Calculated properties

We ran HSE06 on yttrium incorporated on the lanthanum sublattice in LaIr2Zn2B (space group P4/mmm) (1 of 4 replaced) and found that its density of states N(E) averaged over approximately EF ± 0.4 eV is 0.229 states/eV per atom.

When neutral antisite magnesium on the tin sublattice in Mg2YSnN (space group P4/mmm) (30-atom simulation cell) is calculated with r2SCAN, the density of states N(E) averaged over approximately EF ± 0.4 eV is 0.162 states/eV per atom.

We ran PBEsol on Ru2O5 (space group C2/m) and found that its E_f is -0.90 eV atom⁻¹.

When the (010) surface of IrPdSi2 (space group P21/m) (7.0 Å film) is calculated with LDA, the electron work function is 5.00 eV.

When sulfur incorporated on the selenium sublattice in Y2MnSe4 (space group I41/amd) (1 of 16 replaced) is calculated with HSE06, the theoretical widest gap in the density of states around EF is 1.680 eV, the theoretical HOMO-LUMO energy gap ΔEHL is 1.680 eV, the total spin magnetic moment of the cell is 20 μ_B and the largest single-site spin moment (m_max) is 4.594 μ_B.

We ran HSE06 on Rh5Al (space group Cmmm) and found that its density of states N(E) averaged over approximately EF ± 0.4 eV is 0.740 states/eV per atom.

We ran r2SCAN on neutral antisite silver on the cobalt sublattice in Ru6CoAg (space group P4/mmm) (32-atom simulation cell) and found that its density of states N(E) averaged over approximately EF ± 0.4 eV is 1.290 states/eV per atom.

When Ca2CdBi2 (space group Cmc21) is calculated with vdW-DF3-opt1, the theoretical VBM–CBM gap is 0.00 eV.

We ran HSE06 on neutral antisite magnesium on the gallium sublattice (9-fold site) in Mg2Ga5 (space group I4/mmm) (28-atom supercell, Ga-rich conditions) (remark: doubtful: it includes the strain energy of another functional's geometry) and found that its energy of formation is 0.49 eV.

We ran HSE03 on YbAu2Si2(100) (space group I4/mmm) (8.5 Å slab) and found that its electron work function is 4.35 eV.

We ran EAM (force field) on Pd7Au (space group Fm-3m) and found that its VRH shear modulus G is 44.47 GPa, its Hill Young's modulus EH is 123.6 GPa, its elastic modulus C11 is 220.9 GPa, its elastic modulus C12 is 170.2 GPa, its elastic modulus C44 is 64.82 GPa and its Poisson's ratio νH in the Hill approximation is 0.390.

We ran PET-OMat-S (machine-learned potential) on the (100) surface of SrZnBiSb (space group I4/mmm) (9.0 Å film) and found that its γ_surf is 0.38 J m⁻².

We ran SevenNet-0 (machine-learned potential) on RuCo5Al6(010) (space group Cmmm) (6.0 Å slab) and found that its γ_surf is 2.25 J m⁻².

We ran r2SCAN on arsenic incorporated on the nitrogen sublattice in TaMoN (space group P4/nmm) (25% As-doped) and found that its lattice parameter along the a axis is 3.038 angstrom, its lattice parameter c is 9.868 angstrom, its avg. dopant–NN distance (6 neighbors) is 2.844 angstrom and its ΔV_atom/V_atom is 23.08 %.

When La4PoTe3 (space group Pm-3m) is calculated with PET-MAD-S 1.6 (machine-learned potential), the E_f is -1.74 eV atom⁻¹.

We ran mBEEF on In4GaTe3Se2(010) (space group R3m) (8.4 Å slab) and found that its electron work function is 4.76 eV.

We ran r2SCAN on the (10-10) surface of Sr5Mg (space group R32) (8.1 Å film) and found that its density of states N(E) averaged over approximately EF ± 0.2 eV is 1.166 states/eV per atom.

When aluminum incorporated on the molybdenum sublattice in α-MoB2 (1 of 8 replaced) is calculated with r2SCAN, the density of states N(E) averaged over approximately EF ± 0.4 eV is 0.407 states/eV per atom.

We ran r2SCAN+rVV10 on a neutral Bi vacancy in CaBi2O6 (space group P42/mnm) (36-atom cell, from the pure elements) (remark: doubtful: it includes the strain energy of another functional's geometry) and found that its energy of formation is 10.69 eV.

When LaY5Sb6(010) (space group C2/m) (19.6 Å slab) is calculated with HSE06 (remark: doubtful: it includes the strain energy of another functional's geometry), the γ_surf is 1.15 J m⁻².

When a neutral tungsten vacancy defect (next to 12 Co, 1 Nb and 3 Ta) in TaNbW2Co8 (space group P3m1) (36-atom host supercell, chemical potentials taken from the elemental phases) is calculated with PBEsol (remark: doubtful: the cells may be in different spin or electronic states, so their differences needn't come from the stated change), the energy of formation is 2.52 eV.

When Sc2AsPO8 (space group Amm2) is calculated with GAM, the electron band mass is 1.16 m₀.

When Cu3Sn (space group P63/mmc) is calculated with r2SCAN+rVV10, the density of states N(E) averaged over approximately EF ± 0.4 eV is 0.258 states/eV per atom.

When MgZnHg4Se6 (space group Cm) is calculated with PBEsol, the VRH shear modulus G is 15.78 GPa, the Hill Young's modulus EH is 43.02 GPa, the maximum zone-centre phonon frequency ω_max of the modelled cell is 279.6 cm⁻¹, the enthalpy of mixing ΔH_mix from the Imm2 end members MgHg2Se3 and ZnHg2Se3 is 0.919 meV atom⁻¹, the Poisson's ratio νH in the Hill approximation is 0.363 and the longitudinal wave velocity of the polycrystalline aggregate is 3.255 km s⁻¹.